First-principles data

BLYP+D3 predicts that Au$_2$CdZn$_3$AlGaS$_8$ in P1, triclinic (remark: doubtful) has an orientationally averaged effective hole mass (harmonic average) of 1.237 m_0.

DFT (r2SCAN) gives Hg$_2$MgZn$_3$S$_4$Se$_2$ in Pm, monoclinic an orientationally averaged effective hole mass (harmonic average) of 0.304 m_0, a largest normal-mode wavenumber at the simulation cell's Brillouin-zone center of 349.5 1/cm and an energy relative to the composition-weighted average of HgZn$_2$S$_2$Se and HgMg$_2$S$_2$Se in their R3m forms of 5.035 meV atom⁻¹.

DFT (LDA) gives Sr$_2$CP$_2$BrI in Cm, monoclinic an orientationally averaged effective hole mass (harmonic average) of 0.628 m_0.

DFT (LDA) gives TiSnS4 in I-4 an orientationally averaged effective hole mass (harmonic average) of 0.710 m_0.

DFT (LDA) gives Mg$_4$P$_2$O in I4/mmm, tetragonal (remark: doubtful) an orientationally averaged effective hole mass (harmonic average) of 0.559 m_0.

DFT (r2SCAN) predicts that AlAsS$_3$Se in P1, triclinic (remark: doubtful) has an orientationally averaged effective hole mass (harmonic average) of 1.332 m_0.

MVS predicts that Ga$_5$NP$_4$ in R3m, rhombohedral (remark: doubtful: the gap is so narrow that the bands may be inverted) has an orientationally averaged effective hole mass (harmonic average) of 0.272 m_0.

WC gives NaLuP2O6 in R3 an orientationally averaged effective hole mass (harmonic average) of 1.628 m_0.

PBEsol+D3(BJ) gives Zn$_2$Al$_2$Se$_5$ in P$\bar{3}$m1, trigonal (remark: doubtful: the gap is so narrow that the bands may be inverted) an orientationally averaged effective hole mass (harmonic average) of 0.521 m_0.

vdW-DF2 gives InGa$_2$BAs$_2$P$_2$ in Cm, monoclinic an orientationally averaged effective hole mass (harmonic average) of 0.120 m_0.

DFT-PBEsol predicts that Cs$_3$Li$_3$Sb$_2$ in R$\bar{3}$m, rhombohedral (remark: doubtful) has an orientationally averaged effective hole mass (harmonic average) of 1.307 m_0.

DFT (r2SCAN) gives BaCa2O3 in Immm an orientationally averaged effective hole mass (harmonic average) of 0.966 m_0.

rVV10 predicts that Be$_4$Se$_3$S in I4mm, tetragonal has an orientationally averaged effective hole mass (harmonic average) of 0.504 m_0, a shear modulus (VRH average) of 21.33 GPa, a polycrystalline Young's modulus (Hill) of 52.01 GPa, a largest normal-mode wavenumber at the simulation cell's Brillouin-zone center of 617.2 1/cm, an energy relative to the composition-weighted average of BeSe and BeS in their P4/nmm forms of 3.496 meV atom⁻¹ and a Voigt-Reuss-Hill Poisson ratio ν$_{VRH}$ of 0.219.

DFT (LDA) gives Cd4HgZnS6 in P3m1 an orientationally averaged effective hole mass (harmonic average) of 0.315 m_0.

DFT-PBEsol predicts that LaAlCN2O2 in P3m1 (remark: doubtful) has an orientationally averaged effective hole mass (harmonic average) of 1.543 m_0.

HSE06+D3(BJ) predicts that Hf$_3$S$_4$Se$_2$ in Cm, monoclinic has an orientationally averaged effective hole mass (harmonic average) of 0.594 m_0.